Computed values

- ordered BaTe0.2Se0.8 (Immm): r2SCAN+rVV10 electron m* (∥ b) 0.38 m_0, a-axis electron effective mass 0.43 m_0, electron effective mass along [001] 0.51 m_0
- CaBi6O4(AsO4)4 (P-1): r2SCAN m_e* (9° from [10−1]) 0.84 m_0, effective mass of conduction electrons along a direction inclined 27° to the reciprocal lattice vector a* 1.2 m_0, electron effective mass at 14° from the normal to the ac plane 4.2 m_0
- C18H4F10N2O (P1): r2SCAN+rVV10 electron m* at 2° relative to the a axis 1.4 m_0, electron effective mass at 21° from the normal to the ac plane 36 m_0
- K3MgCd2Cl9 (P-3m1): r2SCAN+rVV10 m_n* parallel to the (001) plane 0.32 m_0, electron effective mass along [001] 0.36 m_0
- Sn2OBrF (Cmme): r2SCAN a-axis electron effective mass 0.33 m_0, electron effective mass along [001] 0.35 m_0, electron m* (∥ b) 0.36 m_0
- AgHg2InBr4 (P1): r2SCAN+rVV10 m_e* (16° from [111]) 0.55 m_0, electron effective mass along a direction 15° from [001] 0.83 m_0, m_e* (20° from [1−10]) 0.90 m_0
- CsVS3 (P-1): r2SCAN+rVV10 electron m* at 2° relative to the a axis 2.4 m_0, effective mass of electrons at an angle of 19° to the crystallographic b axis 15 m_0, electron mass 10° off the ab-plane normal 40 m_0
- Na2Ce2Cl7 (Imm2): r2SCAN+U electron effective mass along [001] 49 m_0
- RbBiCrCl6 (C2): r2SCAN+U+rVV10 m_e* (17° from [101]) 3.4 m_0, electron m* (∥ b) 5.2 m_0, m_e* (17° from [10−1]) 9.3 m_0
- AgAuF5 (P-1): r2SCAN a-axis electron effective mass 0.36 m_0, m_e* (2° from [01−1]) 8.7 m_0
- CsTlSn2F6 (Amm2): r2SCAN+rVV10 a-axis electron effective mass 0.65 m_0, electron effective mass along [001] 0.85 m_0, electron m* (∥ b) 1.5 m_0
- Pd2As2O7 (C2/c): r2SCAN m_e* (12° from [101]) 1.1 m_0, electron m* (∥ b) 1.9 m_0, m_e* (14° from [10−1]) 2.2 m_0
- Ca2BiScO6 (P2_1/c): r2SCAN electron mass 9° off the ab-plane normal 0.67 m_0, electron m* (∥ b) 0.70 m_0, electron m* at 9° relative to the a axis 1.0 m_0
- NaMgRhF6 (P-31c): r2SCAN m_n* parallel to the (001) plane 20 m_0
- Li8Mn2Fe2O11 (P1): r2SCAN+U effective mass of electrons at an angle of 3° to the crystallographic b axis 6.7 m_0, electron effective mass along [001] 36 m_0
- Tl3Ca2US6 (C2/m): r2SCAN+rVV10 a-axis electron effective mass 2.1 m_0, electron m* (∥ b) 8.9 m_0
- LiTlPdF6 (P4_2nm): r2SCAN m_n* parallel to the (001) plane 0.75 m_0, electron effective mass along [001] 0.70 m_0
- Tl3PuSb2S6 (P-1): r2SCAN+rVV10 electron effective mass at 12° from the normal to the ac plane 0.34 m_0, electron effective mass along a direction 9° from [001] 0.47 m_0, electron m* at 15° relative to the a axis 0.58 m_0
- Li2BaBe4O6 (P4/ncc): r2SCAN m_n* parallel to the (001) plane 1.2 m_0, electron effective mass along [001] 4.1 m_0
- Ag3SbCl8 (C222): r2SCAN+rVV10 a-axis electron effective mass 1.5 m_0, electron effective mass along [001] 3.3 m_0, electron m* (∥ b) 3.8 m_0
- Cs2Ce2HfS6 (C2/m): r2SCAN+rVV10 electron m* (∥ b) 0.76 m_0, m_e* (7° from [101]) 1.0 m_0, m_e* (4° from [10−1]) 2.2 m_0
- TaBr2Cl2 (Immm): r2SCAN+rVV10 electron effective mass along [001] 1.9 m_0, a-axis electron effective mass 2.8 m_0, electron m* (∥ b) 4.1 m_0
- Dy2S3 (Pnma): r2SCAN electron m* (∥ b) 0.35 m_0, electron effective mass along [001] 0.39 m_0, a-axis electron effective mass 0.42 m_0
- Li4B9S9 (P-1): r2SCAN electron effective mass along a direction 11° from [001] 1.6 m_0, m_e* (20° from [1−10]) 2.7 m_0, electron effective mass at 24° from the normal to the ac plane 3.8 m_0